{"formula": "vitreous Zr2Al2O7", "case": "reaction Zr-O + HF → Zr-F + H-O of one molecule with one Zr-O bond, one 2.22 Å bond screened for low product energy, nearest neighbours 7 O for the attacked Zr and 3 Zr for the leaving O, whose remaining bonds lie 87° and 104° from this one", "xc": "r²SCAN+rVV10", "remark": "a learned potential made the glass; other bonds change too; the molecule splits at another bond first", "reaction-energy zero-point correction ΔZPE (free gas and pristine glass as reference) [eV]": 0.14}
{"formula": "otherwise chlorine-covered silicon (001)-(2×1) surface", "case": "reaction Cl* + H* → HCl(g) (recombinative desorption) at the two atoms of one dimer (Si-Cl and Si-H), surface supercell of 2.36 nm²", "xc": "r²SCAN+rVV10", "zero-point vibrational contribution to the energy of reaction to the separated products [eV]": -0.08}
{"formula": "bare Si(001)-2×1 surface", "case": "reaction Si2H6(g) → Si2H5* + H* (dissociative adsorption; Si2H5 goes to the Ga atom and H to the Si atom) at the two atoms of one dimer (bare Si and bare Ga), surface supercell of 2.36 nm²", "xc": "r²SCAN+rVV10", "remark": "one fragment hasn't reached its own site; other bonds change too", "change in zero-point energy from the separated reactants to the product [eV]": 0.01}
{"formula": "Cu(100) with 5.9 Cl per nm² on its terrace", "case": "etch step *CuCl + *Cl → CuCl2(g) (the Cu is an adatom, and takes Cl from the terrace), 1.01 nm² cell", "xc": "r²SCAN+rVV10", "remark": "the open-shell product is less sure", "ΔZPE for the step to the separated products [eV]": -0.03}
{"formula": "Ru(0001) bearing 1.0 terrace Br per nm²", "case": "etch step *Ru + *Br → RuBr(g) (the Ru is an adatom, and takes Br from the terrace), cell area 1.01 nm²", "xc": "r²SCAN+rVV10", "remark": "the open-shell product is less sure", "ΔZPE for the step to the separated products [eV]": -0.05}
{"formula": "SiO2 (amorphous, Si-CH3 coverage 4.1 nm⁻²)", "case": "etch step (*O)3Si(CH3) + HCl(g) → (*O)2SiCl(CH3) + *OH (HCl breaking the Si-O back bond), reacting Si initially has nearest neighbors O at 1.61, 1.64 and 1.66 Å and C at 1.84 Å and loses its bond to the one at 1.66 Å, 1.45 nm² cell", "xc": "r²SCAN+rVV10", "remark": "may include the release of crowding strain; one patch of a glass that a learned potential made; one site of one small amorphous model", "ΔZPE_rxn (separated reactants → product) [eV]": 0.12}
{"formula": "otherwise hydrogen-covered germanium (001)-(2×1) surface", "case": "reaction Br* + H* → HBr(g) (recombinative desorption) at neighbouring atoms of two dimers in one row (Ge-Br and Ge-H), surface supercell of 2.56 nm²", "xc": "r²SCAN+rVV10", "zero-point vibrational contribution to the energy of reaction to the separated products [eV]": -0.07}
{"formula": "bare Mo(110)", "case": "reaction Cl* + H* → HCl (ligand's removal by adsorbed hydrogen; following HCl → Cl* + H*), 1.12 nm² cell", "xc": "r²SCAN+rVV10", "zero-point vibrational contribution to the energy of reaction to the separated products [eV]": -0.03}
{"formula": "hydroxylated m-ZrO2(001), OH_br density = 7.5 nm⁻² (br = bridging)", "case": "reaction O-H* + Hf(NMe2)4 → O-Hf(NMe2)3* + HNMe2 (first ligand exchange), surface supercell of 1.07 nm²", "xc": "r²SCAN+rVV10", "difference in zero-point energy between the separated products and the separated reactants (products minus reactants) [eV]": 0.01}
{"formula": "otherwise H-covered Si(001)-2×1", "case": "reaction CH3* + H* → CH4(g) (recombinative desorption) at facing atoms of two dimer rows (Ge-CH3 and Ge-H), 2.36 nm² cell", "xc": "r²SCAN+rVV10", "remark": "a state with two lone dangling bonds may have a lower, spin-polarized form", "zero-point vibrational contribution to the energy of reaction to the separated products [eV]": 0.02}
{"formula": "bare α-MoO3(010)", "case": "ligand transfer O* + Hhfac → O-H* + hfac*, which hands hfac to a top Mo atom (originally bonded to 6 O), 1.29 nm² cell", "xc": "r²SCAN+rVV10", "remark": "a surface atom is also pulled from its site; the slab may be too thin", "ΔE_ZPE for the reaction, from isolated reactants to product [eV]": -0.07}
{"formula": "bare MgO(100)", "case": "etch step HBr(g) → Br (on 1 Mg) + H (on 1 O) (HBr splitting its H-Br bond, starting over Mg and O), 1.41 nm² cell", "xc": "r²SCAN+rVV10", "ΔE_ZPE for the reaction, from isolated reactants to product [eV]": 0.14}
{"formula": "vitreous InGaZnO4", "case": "reaction Zn-O + HF → Zn-F + H-O of one molecule with one Zn-O bond, single 2.05 Å bond chosen for low ETS, 4 O around the attacked Zn, 2 Ga and 2 Zn around the leaving O, whose other bonds make 99°, 113° and 126° with this one", "xc": "r²SCAN+rVV10", "remark": "a learned potential made the glass; other bonds change too; the molecule falls apart with no barrier", "reaction-energy zero-point correction ΔZPE (free gas and pristine glass as reference) [eV]": 0.11}
{"formula": "clean NiO(100) surface", "case": "etch step F2(g) → 2 F (each on 1 Ni) (F2 breaking its F-F bond), cell area 1.38 nm²", "xc": "r²SCAN+rVV10", "remark": "no Hubbard U", "ΔE_ZPE for the reaction, from isolated reactants to product [eV]": 0.01}
{"formula": "Nb(110) with 0.8 F per nm² on its terrace", "case": "etch step *NbOF2 + *F → NbOF3(g) (the Nb is an adatom, and takes F from the terrace), 1.23 nm² cell", "xc": "r²SCAN+rVV10", "remark": "its electronic state is in doubt", "ΔZPE for the step to the separated products [eV]": 0.00}
{"formula": "a-Si:H (10% H, H12Si108 cell)", "case": "reaction Si-Si + NH3 → Si-NH2 + H-Si of one molecule with one Si-Si bond, at one 2.45 Å bond picked for a low product, with the attacked Si bonded to 1 H and 3 Si, and the leaving Si to 4 Si at angles of 109°, 119° and 122° to the bond", "xc": "r²SCAN+rVV10", "remark": "a learned potential made the glass; some cells of the glass have a lower form; the energy may include a settling of the glass", "reaction-energy zero-point correction ΔZPE (free gas and pristine glass as reference) [eV]": -0.02}